Simulation summary

F substituting for N (site 3 of 3) in Ti3CN2 (space group P-1) (1 in 12) was studied in DFT-r2SCAN, where its substitution energy equals -0.79 eV.